Ag<sub>2</sub>SnCl<sub>6</sub> [P-31c, #163] was studied in r²SCAN+rVV10, where its volume equals 24.2 Å³/atom.